L10 AgPd
functional: PBE
remark: doubtful: it includes the strain energy of another functional's geometry
energy of mixing from Ag and Pd in the Fm-3m structure: -39.75 meV/atom